Simulation summary

| Formula | Case | Method | Newly formed Ir–H bond distance in product 1 [Å] | MBO(Ir–H) for the new bond in the first product | Hirshfeld charge of Ir in the first product [e] | Distance between the newly bonded Al and C atoms in the second product [Å] | Mayer's bond order for the new aluminum-carbon bond in the second-listed product | Hirshfeld atomic charge of Al in the second reaction product [e] |
|---|---|---|---|---|---|---|---|---|
| the gas-phase ligand exchange Ir(EtCp)(cod) + AlH3 → IrH(cod) + AlH2(EtCp) | cod: 1,5-cyclooctadiene | ωB97X-D3(BJ) | 1.64 | 0.91 | 0.16 | 2.22 | 1.87 | 0.39 |